Computed values

Calculations on a near-interface H_i at the GaN(1-100)/SiO2 interface (amorphous SiO2 layer, 3.5 Å away from interface 2, bonded to 1 oxygen when the charge is +1 and to 1 silicon when it is -1) with HSE06 hybrid DFT (remark: one site in one model; this method missed its lab check) yield an isotropic H-1 hyperfine coupling of the atom with the most spin (charge state 0) of 1458.8 MHz.
Calculations on a free-standing ZrO2 slab (parent phase: monoclinic P21/c, orientation: (-111), cation layers: 6) (with 2 H2O taken up on each face, doped with 1 Si for Zr per 44 Å² cell, dopants in the second cation layer) with r2SCAN+rVV10 (remark: not checked against measurements) yield a mean effective coordination number of Si of 4.0, a mean bond length of Si of 1.629 Å, a mean Bader charge of Si of 3.21 e and a mean change in the bond vectors far from the dopants of 0.04 Å.
With DD-PBE0 on r2SCAN+rVV10 geometries, we obtain for RP-phase Ba3Hf2O7 ((001)-oriented film, -2% biaxial strain, Ccce) (remark: not checked against measurements; its symmetry isn't settled) a computed band gap of 5.65 eV.
With HSE06 on r2SCAN+rVV10 geometries, we obtain for a WS2 multilayer of 6 layers stacked AbA/CaC/BcB/CaC/AbA/BcB from the bottom up (stacking sequence read from the bottom up, capital letters denote anions) (remark: not checked against measurements) a share of the conduction band minimum on layer 5 from the bottom of 0.00 % and a share of the conduction band minimum on layer 6 from the bottom of 0.00 %.
Calculations on the reaction HCOOH* → HCO* + OH* on Ru(10-15) precovered with 1.8 (Cp) per nm² (1.69 nm² of surface per periodic cell) with optB88-vdW//rev-vdW-DF2 (remark: the same calculation in rev-vdW-DF2 missed its lab check on clean surfaces' barriers) yield an activation barrier from the adsorbed reactant of 0.40 eV and a reverse activation barrier from the separately adsorbed products of 1.41 eV.
Calculations on the reaction Ru(C2H4)Cl3* → RuCl3* + C2H4* on Al/Ru-terminated RuAl(110) with rev-vdW-DF2 yield a Ru-C distance in the transition state (breaking bond) of 3.10 Å, a magnitude of the transition state's imaginary frequency (rigid slab) of 84 cm-1, a net Bader charge on the adsorbate in the transition state of -1.65 e and a zero-point correction to the forward barrier of -0.04 eV.
With r2SCAN+rVV10//rev-vdW-DF2, we obtain for H loss from SiH3CH3* to give SiH2CH3* and H* on the Si-terminated (110) facet of Mo3Si already carrying 8.9 Cl adatoms per nm² (1.35 nm² of surface per periodic cell) (remark: the same calculation in rev-vdW-DF2 missed its lab check on clean surfaces' barriers; the layer rearranges into a higher form than its reference, and a lower one may exist; only an estimate, as no saddle converged; it binds differently on the clean surface) an energy of the transition state less that on the clean surface, both relative to the gas of 1.99 eV.
Calculations on RuCp2 adsorbed on β-Si3N4(0001) with 6.0 Si-H and 6.0 NH per nm² (coverage 0.67 per nm², intact) with HSE06-D3//r2SCAN+rVV10 (remark: not checked against measurements) yield an adsorption energy (negative if bound) of -0.74 eV.
With vdW-DF2, we obtain for WCl5 adsorbed on bare Al(111) (coverage 0.91 per nm², intact) (remark: the slab relaxes otherwise than in r2SCAN+rVV10) a shortest bond from adsorbate W to surface Al of 2.79 Å.
With RPBE, we obtain for diffusion of the pair of substitutional Ti and a vacancy on Ni sites along the Σ9 (221)[1-10] symmetric tilt grain boundary in CsCl-type NiAl (remark: not checked against measurements; a path might leave an antisite behind; a lower path may exist) a migration barrier (along [1-10]) of 2.17 eV, a migration barrier (along [11-4]) of 2.79 eV, a migration barrier in the easiest direction minus the bulk's of -0.30 eV and a migration barrier in the easiest direction minus the bulk's, plus the segregation energy of -1.43 eV.
Calculations on an As vacancy near the interface of pseudomorphic Al0.25Ga0.75As on GaAs(001) (3.5 Å into the GaAs from interface 1, at a site bonded to 4 Ga) with HSE06 hybrid DFT (remark: one site in one model; this method missed its lab check) yield an isotropic Ga-69 hyperfine coupling of the atom with the most spin (charge state +2) of 217.4 MHz.
With RPBE//rev-vdW-DF2, we obtain for Sc(acac)3 adsorbed on Al/Sc-terminated Al3Sc(111) precovered with 4.9 CH3 per nm² (2.03 nm² cell, acac: acetylacetonate) (remark: the same calculation in rev-vdW-DF2 missed its lab check on clean surfaces) an adsorption energy (negative if bound) of 2.80 eV.
Calculations on the recoil ejection of H from the surface of modified H:Si(111), 1 ML H on top Si sites plus 6.9 H per nm² (hydrogen at the very top of the slab, attached through 1 H–Si bond, recoiling perpendicularly outward, 0 K, 1.15 nm² cell) with PBEsol on r2SCAN geometries (remark: the same calculation in r2SCAN missed its lab check on differences between elements' cohesive energies) yield a frozen-atom removal energy (to take neutral H far away with every atom frozen) of 3.85 eV.
With HSE06 on r2SCAN+rVV10 geometries, we obtain for a 5-layer stack of H-MoTe2 in AbA BcB CaC AbA CaC stacking (sites lettered from the bottom, anions in capitals) (remark: not checked against measurements) a computed band gap of 1.30 eV.
With RPBE on r2SCAN geometries, we obtain for vacancy-mediated Fe diffusion in IrAl in Pm-3m (on the Ir sublattice, in a pair with one Ir vacancy) (remark: not checked against measurements; may not be converged with the cell's size) a solute-vacancy binding energy (positive if they attract) of -0.07 eV.
With LAK on r2SCAN geometries, we obtain for an O atom (neighbours Ga at 1.85 Å (which has 4 O), Zn at 1.99 Å (4 O), In at 2.17 Å (6 O), In at 2.43 Å (4 O); 3.06 Å from the defect) at an O vacancy holding two H (charge 0; as two H on metals; the missing O was bonded to 3 In and 1 Ga; nearest metals Ga at 1.8 Å, In at 2.3 Å, In at 2.4 Å, In at 2.5 Å and In at 3.6 Å) in In-Ga-Zn oxide (amorphous, 10:1:1 metal atomic ratio) (remark: such values missed their lab check; a learned potential made the glass; includes a lasting rearrangement of the glass; the sign means little, as η is near 1) a quadrupole coupling C_Q of ¹⁷O of 1.64 MHz and a field-gradient asymmetry η of 0.87.